| formula | case | theory | remark | result |
|---|---|---|---|---|
| bare Ru(0001) surface | reaction Hf(NMe2)4 → C8H23HfN4* + H* (by C-H scission; Hf(NMe2)4 = tetrakis(dimethylamido)hafnium) at a full inhibitor layer of ethanethiol (bound by EtSH → C2H5S* + ½ H2; 6.3 per nm²), less one molecule per cell,, 1.57 nm² cell, gas at 10 Pa | transition-state theory on r2SCAN+rVV10 | not checked against measurements; with estimated vibrations | Arrhenius activation energy of the reaction from the adsorbed state at 250 °C 1.50 eV; log10 of the forward prefactor in s⁻¹ at 250 °C, with the adsorbed state as the initial state 8.6; base-10 logarithm of the unimolecular rate constant from the adsorbed state in s⁻¹ at 250 °C -5.9; decadic logarithm of the reaction probability per incident molecule at 250 °C -19.7 |
| amorphous WO3 with 4.1 OH per nm² (a model of tungsten's native oxide) | reaction O-H* + MoO2Cl2 → O-MoO2Cl* + HCl at a full inhibitor layer of (dimethylamino)trimethylsilane (bound by SiMe3(NMe2) + H* → SiC3H9* + C2H7N; 2.7 per nm²), less one molecule per cell,, 1.46 nm² cell, gas at 10 Pa | transition-state theory on r2SCAN+rVV10 | not checked against measurements; one patch of a glass that a learned potential made; with estimated vibrations | Arrhenius activation energy of the reaction from the adsorbed state at 400 °C 1.34 eV; log10 of the forward prefactor in s⁻¹ at 400 °C, with the adsorbed state as the initial state 13.2; base-10 logarithm of the unimolecular rate constant from the adsorbed state in s⁻¹ at 400 °C 3.2; log10 of the backward rate constant (s⁻¹) at 400 °C 10.4; decadic logarithm of the reaction probability per incident molecule at 400 °C -9.3 |
| clean TiN(100) | reaction [C4H9O3P]H* + RuO4 → [C4H9O3P]ORuO2(OH)* at a full inhibitor layer of butylphosphonic acid (bound by BuPO3H2 → PC4H10O3* + ½ H2; 5.6 per nm²), 1.78 nm² cell, gas at 10 Pa | transition-state theory on r2SCAN+rVV10 | not checked against measurements; an unconfirmed saddle; its electronic state is in doubt; the adsorbed precursor is ionized, so this holds only at about one per cell; with estimated vibrations | Arrhenius activation energy of the reaction from the adsorbed state at 250 °C 1.36 eV; log10 of the forward prefactor in s⁻¹ at 250 °C, with the adsorbed state as the initial state 10.8; base-10 logarithm of the unimolecular rate constant from the adsorbed state in s⁻¹ at 250 °C -2.3 |
| monoclinic ZrO₂(1̄11), hydroxylated (4.5 bridging OH per nm²) | reaction O-H* + HfCl4 → O-HfCl3* + HCl at a full inhibitor layer of butanal (bound by butanal + H* → C4H9O*; 3.0 per nm²), less one molecule per cell,, 1.33 nm² cell, gas at 10 Pa | transition-state theory on optB88-vdW//r2SCAN+rVV10 | not checked against measurements; from a constrained structure, not a true saddle; the true top may be higher; with estimated vibrations | Arrhenius activation energy of the reaction from the adsorbed state at 250 °C 0.50 eV; base-10 logarithm of the unimolecular rate constant from the adsorbed state in s⁻¹ at 250 °C 8.3; decadic logarithm of the reaction probability per incident molecule at 250 °C 0.0 |
| bare W(110) surface | reaction MoOF4 → MoF4* + O* at a full inhibitor layer of acetic acid (bound by AcOH → C2H3O2* + ½ H2; 7.4 per nm²), 1.48 nm² cell, gas at 10 Pa | transition-state theory on optB88-vdW//r2SCAN+rVV10 | not checked against measurements; each molecule is taken to wait as the bound ion; from a constrained structure, not a true saddle; the adsorbed precursor is ionized, so this holds only at about one per cell; the inhibitors move aside, over an unknown barrier; with estimated vibrations | Arrhenius activation energy of the reaction from the adsorbed state at 400 °C 2.76 eV; base-10 logarithm of the unimolecular rate constant from the adsorbed state in s⁻¹ at 400 °C -10.0; log10 of the forward rate per site in s⁻¹ at 400 °C, ignoring the reverse reaction -12.2 |
| amorphous SiO₂ surface with an OH density of 4.1 nm⁻² | reaction Ru(C6H6)(chd) → Ru(C6H6)* + chd (Ru(C6H6)(chd) = (benzene)(1,3-cyclohexadiene)ruthenium) at a full inhibitor layer of acetic acid (bound by AcOH + OH* → C2H3O2* + H2O; 3.4 per nm²), 1.45 nm² cell, gas at 10 Pa | transition-state theory on HSE06-D3(BJ)//r2SCAN+rVV10 | not checked against measurements; from a constrained structure, not a true saddle; one patch of a glass that a learned potential made; the constraint may raise the top; the products lie above the transition state; the slab has a lower form; with estimated vibrations | Arrhenius activation energy of the reaction from the adsorbed state at 250 °C 3.14 eV; base-10 logarithm of the unimolecular rate constant from the adsorbed state in s⁻¹ at 250 °C -17.4; decadic logarithm of the reaction probability per incident molecule at 250 °C -28.8 |
| bare Cu(111) surface | reaction HfCl4 → HfCl3* + Cl* at a full inhibitor layer of benzotriazole (bound by benzotriazole → C6H4N3* + ½ H2; 4.7 per nm²), 1.48 nm² cell, gas at 10 Pa | transition-state theory on optB88-vdW//r2SCAN+rVV10 | not checked against measurements; from a constrained structure, not a true saddle; with estimated vibrations | Arrhenius activation energy of the reaction from the adsorbed state at 250 °C 2.61 eV; base-10 logarithm of the unimolecular rate constant from the adsorbed state in s⁻¹ at 250 °C -12.4; log10 of the backward rate constant (s⁻¹) at 250 °C 12.3; log10 of the forward rate per site in s⁻¹ at 250 °C, ignoring the reverse reaction -21.6 |
| non-crystalline Si₃N₄ with 4.3 surface NH₂ and 4.3 surface NH per square nanometer | reaction RuO4 → RuO4* (in which the surface's Si-N bond parts), 1.16 nm² cell, gas at 10 Pa | transition-state theory on HSE06-D3(BJ)//r2SCAN+rVV10 | r2SCAN+rVV10 missed its lab check on sticking probabilities; an electron probably moves on adsorption; an unconfirmed saddle; its edge-sharing tetrahedra may be unusually reactive; its electronic state is in doubt; one patch of a glass that a learned potential made; the slab has a lower form; with estimated vibrations | Arrhenius activation energy of the reaction from the adsorbed state at 250 °C 1.36 eV; base-10 logarithm of the unimolecular rate constant from the adsorbed state in s⁻¹ at 250 °C 0.7 |
| bare Ir(111) surface | reaction SiMe3(NMe2) → C5H14NSi* + H* (by C-H scission; SiMe3(NMe2) = (dimethylamino)trimethylsilane), 1.02 nm² cell, gas at 10 Pa | transition-state theory on r2SCAN+rVV10 | this method missed its lab check on sticking probabilities | Arrhenius activation energy of the reaction from the adsorbed state at 250 °C 0.28 eV; log10 of the forward prefactor in s⁻¹ at 250 °C, with the adsorbed state as the initial state 11.6; base-10 logarithm of the unimolecular rate constant from the adsorbed state in s⁻¹ at 250 °C 8.9; log10 of the backward rate constant (s⁻¹) at 250 °C 4.9; decadic logarithm of the reaction probability per incident molecule at 250 °C 0.0 |
| (2×1)-reconstructed Si₀.₅Ge₀.₅(100) with each dimer atom capped by one Cl | reaction Cl* + AsH3 → AsH2* + HCl, 1.22 nm² cell, gas at 10 Pa | transition-state theory on r2SCAN+rVV10 | this method missed its lab check on sticking probabilities; one random arrangement of the alloy | Arrhenius activation energy of the reaction from the adsorbed state at 250 °C 0.95 eV; log10 of the forward prefactor in s⁻¹ at 250 °C, with the adsorbed state as the initial state 10.8; base-10 logarithm of the unimolecular rate constant from the adsorbed state in s⁻¹ at 250 °C 1.7; log10 of the backward rate constant (s⁻¹) at 250 °C 7.6; decadic logarithm of the reaction probability per incident molecule at 250 °C -11.7 |
| amorphous HfO₂ surface with an OH density of 6.7 nm⁻² | reaction O-H* + Hf(NEtMe)4 → O-Hf(NEtMe)3* + HNEtMe (Hf(NEtMe)4 = tetrakis(ethylmethylamido)hafnium) at a full inhibitor layer of acetylacetone (enol) (bound by Hacac + OH* → C5H7O2* + H2O; 3.3 per nm²), less one molecule per cell,, 1.19 nm² cell, gas at 10 Pa | transition-state theory on r2SCAN+rVV10 | not checked against measurements; crowded by its periodic images; one patch of a glass that a learned potential made; with estimated vibrations | Arrhenius activation energy of the reaction from the adsorbed state at 250 °C 1.66 eV; log10 of the forward prefactor in s⁻¹ at 250 °C, with the adsorbed state as the initial state 8.0; base-10 logarithm of the unimolecular rate constant from the adsorbed state in s⁻¹ at 250 °C -8.0 |
| bare Pt(111) surface | reaction MoO2Cl2 → MoO2Cl* + Cl* at a full inhibitor layer of trimethoxy(propyl)silane (bound by Si(nPr)(OMe)3 → SiC6H15O3* + ½ H2; 1.8 per nm²), 1.67 nm² cell, gas at 10 Pa | transition-state theory on rev-vdW-DF2//r2SCAN+rVV10 | not checked against measurements; from a constrained structure, not a true saddle; the top may be a constrained point on the way into the layer; with estimated vibrations | Arrhenius activation energy of the reaction from the adsorbed state at 400 °C 0.29 eV; base-10 logarithm of the unimolecular rate constant from the adsorbed state in s⁻¹ at 400 °C 11.0; log10 of the backward rate constant (s⁻¹) at 400 °C 7.7; log10 of the forward rate per site in s⁻¹ at 400 °C, ignoring the reverse reaction 0.9 |
| amorphous Ta₂O₅ surface with an OH density of 4.7 nm⁻² | reaction O-H* + MoO2(acac)2 → O-MoO2(acac)* + Hacac (MoO2(acac)2 = bis(acetylacetonato)dioxomolybdenum), 1.27 nm² cell, gas at 10 Pa | transition-state theory on optB88-vdW//r2SCAN+rVV10 | r2SCAN+rVV10 missed its lab check on sticking probabilities; a higher saddle may lie on the way; a lower path may exist; one patch of a glass that a learned potential made; the slab has a lower form | Arrhenius activation energy of the reaction from the adsorbed state at 250 °C 0.15 eV; base-10 logarithm of the unimolecular rate constant from the adsorbed state in s⁻¹ at 250 °C 11.3; log10 of the backward rate constant (s⁻¹) at 250 °C 9.3; decadic logarithm of the reaction probability per incident molecule at 250 °C 0.0 |
| Cu2O(100) with 5.6 bridging OH per nm² (a model of copper's native oxide), carrying the product of O-H* + RuO4 → O-RuO3(OH)* | reaction RuO3(OH)* + H2 → (RuO3(OH)·H2)* (with its H-H bond parted), 1.43 nm² cell, gas at 10 Pa | transition-state theory on rev-vdW-DF2//r2SCAN+rVV10 | not checked against measurements; the precursor's own reaction is doubtful | Arrhenius activation energy of the reaction from the adsorbed state at 250 °C 0.39 eV; base-10 logarithm of the unimolecular rate constant from the adsorbed state in s⁻¹ at 250 °C 7.1; log10 of the backward rate constant (s⁻¹) at 250 °C -9.5; decadic logarithm of the reaction probability per incident molecule at 250 °C -6.0 |
| amorphous TiO₂ surface with an OH density of 4.1 nm⁻² | reaction O-H* + HfCp2Cl2 → O-Hf(C5H5)2Cl* + HCl (HfCp2Cl2 = dichlorobis(cyclopentadienyl)hafnium), 1.46 nm² cell, gas at 10 Pa | transition-state theory on HSE06-D3(BJ)//r2SCAN+rVV10 | r2SCAN+rVV10 missed its lab check on sticking probabilities; a lower path may exist; one patch of a glass that a learned potential made; the saddle covers only part of the step | Arrhenius activation energy of the reaction from the adsorbed state at 250 °C 0.72 eV; base-10 logarithm of the unimolecular rate constant from the adsorbed state in s⁻¹ at 250 °C 5.7; log10 of the backward rate constant (s⁻¹) at 250 °C 7.7; decadic logarithm of the reaction probability per incident molecule at 250 °C 0.0 |
| amorphous Al2O3 with 7.2 OH per nm² | reaction acetone → acetone* (bound by its C and its O), 1.11 nm² cell, gas at 10 Pa | transition-state theory on ωB97M-V//r2SCAN+rVV10 | r2SCAN+rVV10 missed its lab check on sticking probabilities; a lower path may exist; includes a surface proton's move; one patch of a glass that a learned potential made; the slab has a lower form | Arrhenius activation energy of the reaction from the adsorbed state at 250 °C 1.18 eV; base-10 logarithm of the unimolecular rate constant from the adsorbed state in s⁻¹ at 250 °C 0.6; log10 of the forward rate per site in s⁻¹ at 250 °C, ignoring the reverse reaction -3.0 |
| amorphous MoO3 with 4.1 OH per nm² (a model of molybdenum's native oxide) | reaction O-H* + MoO2Cl2 → O-MoO2Cl* + HCl at a full inhibitor layer of 3-hexyne (bound by hexyne + H* → C6H11*; 2.7 per nm²), 1.46 nm² cell, gas at 10 Pa | transition-state theory on optB88-vdW//r2SCAN+rVV10 | not checked against measurements; from a constrained structure, not a true saddle; one patch of a glass that a learned potential made; the products lie above the transition state; with estimated vibrations | Arrhenius activation energy of the reaction from the adsorbed state at 400 °C 0.81 eV; base-10 logarithm of the unimolecular rate constant from the adsorbed state in s⁻¹ at 400 °C 7.1; decadic logarithm of the reaction probability per incident molecule at 400 °C -5.6 |
| H-covered Co(0001) (1 ML, fcc sites) | reaction BuSH → SBu* + H* (by S-H scission; BuSH = butanethiol), 0.84 nm² cell, gas at 10 Pa | transition-state theory on optB88-vdW//r2SCAN+rVV10 | r2SCAN+rVV10 missed its lab check on sticking probabilities | Arrhenius activation energy of the reaction from the adsorbed state at 250 °C 0.99 eV; base-10 logarithm of the unimolecular rate constant from the adsorbed state in s⁻¹ at 250 °C 2.1; log10 of the backward rate constant (s⁻¹) at 250 °C 12.4; decadic logarithm of the reaction probability per incident molecule at 250 °C -9.1 |
| Si(100)-(2×1), with one H on each dimer atom, carrying the product of Si-H* + MoCl5 → Si-MoCl4* + HCl | reaction MoCl4* + H2 → MoHCl3* + HCl, 1.18 nm² cell, gas at 10 Pa | transition-state theory on rev-vdW-DF2//r2SCAN+rVV10 | not checked against measurements | Arrhenius activation energy of the reaction from the adsorbed state at 250 °C 0.83 eV; base-10 logarithm of the unimolecular rate constant from the adsorbed state in s⁻¹ at 250 °C 1.2; log10 of the backward rate constant (s⁻¹) at 250 °C 10.9; activation energy from the local Arrhenius slope for gaseous product desorption at 250 °C 0.12 eV; log10(k_des/s⁻¹) of the gaseous product at 250 °C 12.7; decadic logarithm of the reaction probability per incident molecule at 250 °C -11.1 |